Simulation summary

PbC2N2S2 (C2/c), neutral N-on-S antisite, 28-atom cell
functional: GGA-PBEsol
total spin moment m$_s$ of the cell: 1 Bohr magnetons
maximum spin magnetic moment on a single atom: 0.218 Bohr magnetons

orthorhombic NaAgF$_4$ (Fmmm, No. 69), Ca$_{\mathrm{Na}}$ defect, 1-in-4 replacement
functional: LDA
remark: doubtful: the moment doesn't fit the electron count, so bands are partly filled on this k-mesh
total spin moment m$_s$ of the cell: 0.539 Bohr magnetons
maximum spin magnetic moment on a single atom: 0.132 Bohr magnetons

cubic Mn (elemental manganese) (I$\bar{4}$3m, No. 217)
functional: GGA-PBEsol
remark: doubtful
total spin moment m$_s$ of the cell: 1.822 Bohr magnetons
maximum spin magnetic moment on a single atom: 2.492 Bohr magnetons
measured: ordered moment 0.5 μB (α (A12), for Mn, 24g2 site)

tetragonal BaLa$_2$ZnS$_5$ (I4/mcm, No. 140), Ce$_{\mathrm{La}}$ defect, 1-in-8 replacement
functional: PBEsol+SOC
total spin moment m$_s$ of the cell: 0.908 Bohr magnetons
maximum spin magnetic moment on a single atom: 0.790 Bohr magnetons
magnitude of the largest atomic orbital magnetic moment: 0.750 Bohr magnetons

chalcopyrite zinc germanium diarsenide, Ni$_{\mathrm{Zn}}$ defect, with 10% nickel
functional: GGA-PBEsol
remark: doubtful
total spin moment m$_s$ of the cell: 0.260 Bohr magnetons
maximum spin magnetic moment on a single atom: 0.094 Bohr magnetons

Ruddlesden-Popper Ba2SnO4 (I4/mmm), Cd substituting for Sn, 1 in 5
functional: LDA
total spin moment m$_s$ of the cell: 1.999 Bohr magnetons
maximum spin magnetic moment on a single atom: 0.244 Bohr magnetons

monoclinic RbScCr$_2$O$_8$ (C2/m, No. 12), neutral Cr$_{\mathrm{i}}$ defect, 36-atom simulation cell
functional: r²SCAN
total spin moment m$_s$ of the cell: 6 Bohr magnetons

rhombohedral Mg$_2$FeTaO$_6$ (R3, No. 146), Cl$_{\mathrm{O}}$ defect (site 1 of 2), with 16.7% chlorine
functional: TASK
remark: not the ground state
total spin moment m$_s$ of the cell: 4 Bohr magnetons
maximum spin magnetic moment on a single atom: 3.603 Bohr magnetons

orthorhombic K$_2$PbO$_3$ (potassium metaplumbate) (Cmc2$_1$, No. 36), P$_{\mathrm{O}}$ defect (next to 2 Pb), 1-in-18 replacement
functional: r2SCAN+rVV10
total spin moment m$_s$ of the cell: 1 Bohr magnetons
maximum spin magnetic moment on a single atom: 0.579 Bohr magnetons

monoclinic Ba$_5$CrN$_5$ (C2/m, No. 12), Na$_{\mathrm{Ba}}$ defect (site 2 of 4), 1-in-20 replacement
functional: r²SCAN
total spin moment m$_s$ of the cell: 1 Bohr magnetons
maximum spin magnetic moment on a single atom: 0.039 Bohr magnetons

orthorhombic ordered Rb$_{0.8}$K$_{0.2}$I (Immm, No. 71), neutral H$_{\mathrm{i}}$ defect, 30-atom simulation cell
functional: r²SCAN
total spin moment m$_s$ of the cell: 1 Bohr magnetons

Fe2P2O7 (C2/m), Sb substituting for P, 1 in 6
functional: vdW-DF-cx
total spin moment m$_s$ of the cell: 24 Bohr magnetons
maximum spin magnetic moment on a single atom: 3.651 Bohr magnetons

monoclinic ordered Mg$_{0.5}$Zn$_{0.5}$SnO$_2$ (Pm, No. 6), N$_{\mathrm{O}}$ defect (site 1 of 4), 1-in-16 replacement
functional: r2SCAN+D3(BJ)
total spin moment m$_s$ of the cell: 1 Bohr magnetons
maximum spin magnetic moment on a single atom: 0.283 Bohr magnetons

wolframite-type InVO4 (P2/c), Hf substituting for V, 1 in 4
functional: r2SCAN+D3(BJ)-ATM
total spin moment m$_s$ of the cell: 1 Bohr magnetons
maximum spin magnetic moment on a single atom: 0.415 Bohr magnetons

orthorhombic MnPt$_3$O$_6$ (Cmmm, No. 65), neutral V$_{\mathrm{O}}$ defect (3-fold site), 30-atom simulation cell
functional: r2SCAN+rVV10
remark: not the ground state; doubtful: the moment doesn't fit the electron count, so bands are partly filled on this k-mesh
total spin moment m$_s$ of the cell: 13.83 Bohr magnetons
maximum spin magnetic moment on a single atom: 4.364 Bohr magnetons

gahnite (zinc aluminate), Re$_{\mathrm{Zn}}$ defect, 1-in-8 replacement
functional: LDA
remark: doubtful: a missing or small moment may come from starting with too little spin, or none
total spin moment m$_s$ of the cell: 0.926 Bohr magnetons
maximum spin magnetic moment on a single atom: 0.553 Bohr magnetons

hexagonal MgLa$_3$AlS$_7$ (P6$_3$, No. 173), As$_{\mathrm{S}}$ defect (site 3 of 3), 1-in-14 replacement
functional: GGA-PBEsol
remark: doubtful
total spin moment m$_s$ of the cell: 0.500 Bohr magnetons
maximum spin magnetic moment on a single atom: 0.166 Bohr magnetons

BaGd2PdO5 (P4/mbm), K substituting for Ba, 1 in 4
functional: r²SCAN
total spin moment m$_s$ of the cell: 55 Bohr magnetons
maximum spin magnetic moment on a single atom: 6.907 Bohr magnetons

YSi3 (I4/mmm), V substituting for Y (site 2 of 2), 1 in 8
functional: r2SCAN+D3(BJ)
remark: doubtful
total spin moment m$_s$ of the cell: 2.45 Bohr magnetons

CaLa2O4 (Fd-3m), P substituting for O, 1 in 16
functional: r2SCAN+rVV10
total spin moment m$_s$ of the cell: 1 Bohr magnetons
maximum spin magnetic moment on a single atom: 0.603 Bohr magnetons

tetragonal Rb$_2$CrH$_5$ (P4/mmm, No. 123), neutral V$_{\mathrm{Cr}}$ defect, 32-atom simulation cell
functional: GGA-PBEsol
remark: not the ground state
total spin moment m$_s$ of the cell: 10 Bohr magnetons
maximum spin magnetic moment on a single atom: 2.605 Bohr magnetons

triclinic ordered W$_{0.25}$Mo$_{0.75}$S$_{0.25}$Te$_{1.75}$ (P1, No. 1), Bi$_{\mathrm{Te}}$ defect (site 7 of 7), 1-in-28 replacement
functional: rVV10
remark: doubtful: it relaxed to a cell whose proportions differ from the given one's by over 8%
total spin moment m$_s$ of the cell: 0.781 Bohr magnetons
maximum spin magnetic moment on a single atom: 0.230 Bohr magnetons

defect chalcopyrite cobalt thiogallate, In$_{\mathrm{Co}}$ defect, with 20% indium
functional: HSE
total spin moment m$_s$ of the cell: 11 Bohr magnetons

trigonal In$_2$Ga$_4$P$_5$As (P3m1, No. 156), Pb$_{\mathrm{Ga}}$ defect (site 2 of 4), 1-in-16 replacement
functional: optB88-vdW
remark: doubtful: the moment doesn't fit the electron count, so bands are partly filled on this k-mesh
total spin moment m$_s$ of the cell: 0.556 Bohr magnetons
maximum spin magnetic moment on a single atom: 0.087 Bohr magnetons